First-principles data

According to SOGGA11, ordered Zn0.25Cd0.75Te [Amm2] has an average high-frequency dielectric constant of 6.268 and a long-wavelength index of refraction (isotropic average) of 2.504.

According to r2SCAN, FrLiHgTeSe [C2221] (remark: doubtful) has an average high-frequency dielectric constant of 6.230 and a long-wavelength index of refraction (isotropic average) of 2.496.

According to PBEsol, BeKSb [P-6m2] (remark: doubtful) has an average high-frequency dielectric constant of 7.870, an average κL at room temperature of 7.685 W/(m·K), a basal-plane (⊥ c) lattice thermal conductivity at room temperature of 10.62 W/(m·K), a c-axis component of the lattice thermal conductivity tensor at room temperature of 1.816 W/(m·K), an isotopically pure lattice thermal conductivity κ_pure at room temperature, averaged over x, y and z of 7.798 W/(m·K) and a long-wavelength index of refraction (isotropic average) of 2.805.

At the PBEsol level, ordered MgInBr2.5Cl0.5 [I4/mmm] shows an average high-frequency dielectric constant of 4.644, a long-wavelength index of refraction (isotropic average) of 2.155 and a ne − no of 0.017.

At the PBEsol level, enargite-type Cu3PS4 ((010) plane strained biaxially by -1%) (remark: doubtful) shows an average high-frequency dielectric constant of 10.22 and a long-wavelength index of refraction (isotropic average) of 3.197.

At the PBEsol level, ordered TlCl0.4Br0.6 [C2/m] shows an average high-frequency dielectric constant of 5.107 and a long-wavelength index of refraction (isotropic average) of 2.260.

According to r2SCAN, K2SnSeTe [P21/m] has an average high-frequency dielectric constant of 5.926 and a long-wavelength index of refraction (isotropic average) of 2.434.

According to PBEsol, Ba4Ge2SeS7 [P1] has an average high-frequency dielectric constant of 5.502 and a long-wavelength index of refraction (isotropic average) of 2.346.

At the PBEsol level, ordered In0.25Ga0.75N [I-42m] (remark: doubtful) shows an average high-frequency dielectric constant of 6.826 and a long-wavelength index of refraction (isotropic average) of 2.613.

According to r2SCAN, ordered Mg0.5Cd0.5GeP1.5As0.5 [P1] (+4.5% strain along the [010] axis, no transverse cell relaxation) (remark: doubtful) has an average high-frequency dielectric constant of 10.40 and a long-wavelength index of refraction (isotropic average) of 3.225.

According to PBEsol, SnHfO3 [R3m] has an average high-frequency dielectric constant of 5.823, an average κL at room temperature of 4.862 W/(m·K), a basal-plane (⊥ c) lattice thermal conductivity at room temperature of 5.272 W/(m·K), a c-axis component of the lattice thermal conductivity tensor at room temperature of 4.040 W/(m·K), an isotopically pure lattice thermal conductivity κ_pure at room temperature, averaged over x, y and z of 4.896 W/(m·K) and a long-wavelength index of refraction (isotropic average) of 2.413.

At the r2SCAN level, AlZn2AuTe4 [I-42m] (remark: doubtful: two programs disagree under PBEsol) shows an average high-frequency dielectric constant of 8.978 and a long-wavelength index of refraction (isotropic average) of 2.996.

According to r2SCAN, In2MgSeSTe2 [P1] has an average high-frequency dielectric constant of 6.412 and a long-wavelength index of refraction (isotropic average) of 2.532.

At the PBEsol level, rhombohedral double perovskite BiBa2SbO6 shows an average high-frequency dielectric constant of 5.517, a long-wavelength index of refraction (isotropic average) of 2.349 and a ne − no of -0.053.

At the PBEsol level, CdBe3S3Se [R3m] (remark: doubtful) shows an average high-frequency dielectric constant of 6.214, an average κL at room temperature of 4.393 W/(m·K), a basal-plane (⊥ c) lattice thermal conductivity at room temperature of 6.089 W/(m·K), a c-axis component of the lattice thermal conductivity tensor at room temperature of 1.001 W/(m·K), an isotopically pure lattice thermal conductivity κ_pure at room temperature, averaged over x, y and z of 4.435 W/(m·K) and a long-wavelength index of refraction (isotropic average) of 2.493.

At the r2SCAN level, BeRb2Cs2AsP [R3m] ((0001) plane strained biaxially by +2.25%) (remark: doubtful) shows an average high-frequency dielectric constant of 4.327 and a long-wavelength index of refraction (isotropic average) of 2.080.

At the r2SCAN level, LuLiTe2 [P-3m1] shows an average high-frequency dielectric constant of 7.739 and a long-wavelength index of refraction (isotropic average) of 2.782.

According to LDA, ordered Ba0.5Ca0.5HN [I41md] has an average high-frequency dielectric constant of 5.054 and a long-wavelength index of refraction (isotropic average) of 2.248.

At the PBEsol level, SbAsN6 [R3] (remark: doubtful) shows an average high-frequency dielectric constant of 10.63 and a long-wavelength index of refraction (isotropic average) of 3.261.

According to GAM, CdCaAsH [P63mc] (remark: doubtful) has an average high-frequency dielectric constant of 9.234 and a long-wavelength index of refraction (isotropic average) of 3.039.

At the r²SCAN+D3(BJ) level, ordered Cs0.5K0.5AsO2 [C2] (in the CsKSb2O4 lattice) shows an average high-frequency dielectric constant of 2.962 and a long-wavelength index of refraction (isotropic average) of 1.721.

According to BLYP, RbSr2TaO5 [Immm] has an average high-frequency dielectric constant of 3.862 and a long-wavelength index of refraction (isotropic average) of 1.965.

According to PBEsol, LuScCu2O2Te2 [P4mm] (remark: doubtful: two programs disagree under PBEsol) has an average high-frequency dielectric constant of 11.66.

According to PBEsol, CdSr2BaTe4 [P2/m] (remark: doubtful) has an average high-frequency dielectric constant of 8.187 and a long-wavelength index of refraction (isotropic average) of 2.861.